r²SCAN+rVV10 predicts that monoclinic (P21/c) Hf0.5Zr0.5O2 with Ce on 6.25% of the cation sites (clamped to the polar phase's (001) plane at -1% biaxial strain, in its own lowest orientation, one quasi-random Hf15Zr15Ce2O64 cell) has an average Z*_Born(Ce) of 5.53 e, an average Z*_Born(Hf) of 5.22 e, an average Z*_Born(Zr) of 5.29 e and an average Z*_Born(O) of -2.64 e.